First-principles data

1. reaction star-C4* → CCC* + C* on Al/Ir-terminated IrAl(110), star-C4: three bare carbon atoms around a fourth: r²SCAN+rVV10//rev-vdW-DF2 (remark: the same calculation in rev-vdW-DF2 missed its lab check) forward activation barrier from the adsorbed reactant 0.76 eV
2. splitting of CCHCHCHCCHCHC* into co-products CHCHCHC* and CCHCHC* on the (111) face of rhodium: r²SCAN+rVV10//rev-vdW-DF2 (remark: the same calculation in rev-vdW-DF2 missed its lab check; the slab's lower magnetic state isn't used) forward activation barrier from the adsorbed reactant 1.45 eV
3. decomposition of adsorbed CH$_{3}$OH to adsorbed CH$_{3}$ and adsorbed OH on Al-terminated θ-CuAl$_{2}$(001): RPBE//rev-vdW-DF2 forward activation barrier from the adsorbed reactant 1.03 eV, E$_{TS}$ − E(gas-phase reactant) 0.69 eV
4. Br-transfer step from adsorbed AlBr$_{3}$ to the Mo(111) surface, AlBr$_{3}$* → AlBr$_{2}$* + Br*: RPBE//rev-vdW-DF2 forward activation barrier from the adsorbed reactant 0.14 eV, E$_{TS}$ − E(gas-phase reactant) -2.92 eV
5. the reaction dmpd* → CH3C(CH2)CC(CH2)CH3* + H* on Ru(10-11), dmpd: 2,4-dimethylpentadienyl: optB88-vdW//rev-vdW-DF2 (remark: the same calculation in rev-vdW-DF2 missed its lab check) forward activation barrier from the adsorbed reactant 0.34 eV
6. H-transfer step from adsorbed CHCH$_{2}$OH to the Ir(111) surface, CHCH$_{2}$OH* → CCH$_{2}$OH* + H*: r²SCAN+rVV10//rev-vdW-DF2 (remark: the same calculation in rev-vdW-DF2 missed its lab check) forward activation barrier from the adsorbed reactant 0.36 eV
7. reaction CH4* → CH3* + H* on Al-terminated RuAl(100) precovered with 7.4 CH3 per nm², 1.07 nm² surface supercell: RPBE//rev-vdW-DF2 (remark: the layer rearranges into a higher form than its reference, and a lower one may exist) forward activation barrier from the adsorbed reactant 2.52 eV, reverse E$_{a}$ relative to isolated adsorbed products 1.07 eV, E$_{TS}$ − E(gas-phase reactant) 2.56 eV, transition-state destabilization relative to the clean surface, both energies referenced to the gas (positive = less stable) 0.78 eV
8. F transfer from adsorbed SiF$_{4}$ to the Mo/Si-terminated tetragonal MoSi$_{2}$(110) surface to give SiF$_{3}$* and F*: optB88-vdW//rev-vdW-DF2 (remark: the same calculation in rev-vdW-DF2 missed its lab check; DFT didn't follow the whole path) forward activation barrier from the adsorbed reactant 0.48 eV, E$_{TS}$ − E(gas-phase reactant) 0.13 eV